First-principles data

Compound & Space group & System & Theory & Remark & Result \\
\hline
CaYPS & Pmmm & biaxially strained by -1.6% in the ordered crystal's own (100) plane & DFT-PBE & - & density of electronic states g(E) within roughly 0.4 eV on either side of the Fermi level 0.044 states/eV per atom \\
Ta$_{3}$Nb$_{3}$C$_{2}$N$_{4}$ & Pm & - & DFT-PBE & - & density of electronic states g(E) within roughly 0.4 eV on either side of the Fermi level 0.246 states/eV per atom \\
HfZrSe$_{2}$Te$_{2}$ & P2/m & - & MS2 & - & density of electronic states g(E) within roughly 0.4 eV on either side of the Fermi level 0.218 states/eV per atom \\
Be4HfTi3Si4 & P2/m & - & DFT-PBEsol & - & density of electronic states g(E) within roughly 0.4 eV on either side of the Fermi level 0.281 states/eV per atom \\
Nb2WMo & P2/m & Sc substituting for Nb, 12.5% Sc & DFT-PBE & - & density of electronic states g(E) within roughly 0.4 eV on either side of the Fermi level 0.839 states/eV per atom \\
CsCl-type LaHg & Pm$\bar{3}$m & - & PBE+D3(BJ) & doubtful & density of electronic states g(E) within roughly 0.4 eV on either side of the Fermi level 1.156 states/eV per atom \\
inverse perovskite Sc$_{3}$InN & - & Pb$_{\mathrm{In}}$, 12.5% Pb-doped & DFT-PBE & - & density of electronic states g(E) within roughly 0.4 eV on either side of the Fermi level 0.493 states/eV per atom \\
VTaSe4 & P-6m2 & neutral Ta vacancy, 24-atom cell & DFT (LDA) & - & density of electronic states g(E) within roughly 0.4 eV on either side of the Fermi level 0.617 states/eV per atom; spin polarization P close to the Fermi level -8.12 %; total magnetic moment per cell 2.482 μ_B; maximum site-projected spin moment 0.595 μ_B \\
Ti$_{3}$Fe$_{5}$ & Im$\bar{3}$m & - & DFT-PBEsol & - & density of electronic states g(E) within roughly 0.4 eV on either side of the Fermi level 0.679 states/eV per atom; spin polarization P close to the Fermi level 20.32 %; maximum site-projected spin moment 2.477 μ_B; Hill-averaged shear modulus G$_{H}$ 99.41 GPa; E$_{Hill}$ 257.5 GPa; single-crystal elastic constant C11 353.4 GPa \\
Ti6InAlC2 & P4/mmm & neutral Ti vacancy (site 2 of 3), 30-atom cell & DFT (LDA) & doubtful: the average over energy may be far from the value at the Fermi level itself, and can even change the other way & density of electronic states g(E) within roughly 0.4 eV on either side of the Fermi level 0.658 states/eV per atom \\
cubic TiH$_{2}$ & - & Fe$_{\mathrm{Ti}}$, site fraction 1/8 & TPSS & - & density of electronic states g(E) within roughly 0.4 eV on either side of the Fermi level 0.448 states/eV per atom; spin polarization P close to the Fermi level -23.44 %; total magnetic moment per cell 1.739 μ_B; maximum site-projected spin moment 2.246 μ_B \\
A15 Nb$_{3}$Al & - & - & SCAN & - & density of electronic states g(E) within roughly 0.4 eV on either side of the Fermi level 1.204 states/eV per atom \\